First-principles data

Calculations on barium lanthanum tantalum oxide (Ba<sub>2</sub>LaTaO<sub>6</sub>) (space group C2/m, No. 12) (+1% biaxial strain in the (001) plane) with PET-OMAD-S (machine-learned potential) yield an E<sub>strain</sub> of 1.405 meV atom⁻¹ and an average in-plane stress (tensile positive) of 1.373 GPa.
With PET-OMat-S+D3(BJ) (machine-learned potential), we obtain for Bi4AsTe4I (space group C2/m) (+3% biaxial strain in the (100) plane) an E<sub>strain</sub> of 8.156 meV atom⁻¹ and an average in-plane stress (tensile positive) of 1.305 GPa.
Calculations on hexagonal-diamond Ge (+1% uniaxial strain along [11-20]) with GFN1-xTB (tight binding) yield an E<sub>strain</sub> of 0.635 meV atom⁻¹ and a uniaxial stress (+ tensile, − compressive) of 0.854 GPa.
With PET-OMat-S (machine-learned potential), we obtain for NbTi3O8 (space group C2/m) (+2.4% biaxial strain in the (001) plane) an E<sub>strain</sub> of 10.95 meV atom⁻¹ and an average in-plane stress (tensile positive) of 6.677 GPa.